Ni3Si in Pm-3m, dissolved Ta, element-rich limits at μi = μi(pure element) or where a vacancy formation energy reaches zero, other compounds neglected; PBEsol on r²SCAN geometries (remark: the same calculation in r2SCAN missed its lab check; this route is in doubt); equilibrium activation energy of diffusion by Ni vacancies, from its most stable site (Ni-rich): 4.83 eV; equilibrium activation energy of diffusion by Ni vacancies, from its most stable site (Si-rich): 1.75 eV
Ni2Si in Pnma, dissolved Os, element-rich limits at μi = μi(pure element) or where a vacancy formation energy reaches zero, other compounds neglected; r2SCAN (remark: this method missed its lab check); equilibrium activation energy of diffusion by Ni vacancies, from its most stable site (Ni-rich): 2.72 eV; equilibrium activation energy of diffusion by Ni vacancies, from its most stable site (Si-rich): 1.93 eV